Calculations on V_O with added S near the a-HfO2/a-In2O3 interface (at a depth of 2.4 Å in amorphous In2O3 from interface 1) with r2SCAN (remark: one site in one model; shallow levels aren't counted; the passivant doesn't stay bonded at the defect; a nearby site is lower; a lower state of another sort isn't counted; includes a wider rearrangement of the stack; a more oxidized form may be more stable) yield a thermodynamically stable charge state for all Fermi levels in the gap of amorphous In2O3 of 6 e.